{"compound": "Nb5Ir4Pd", "space_group": "P4/mmm", "system": "(110) surface, 8.0 Å film", "method": "HSE06 hybrid DFT", "density of states N(E) averaged over approximately E_F ± 0.2 eV [states/eV per atom]": 0.648}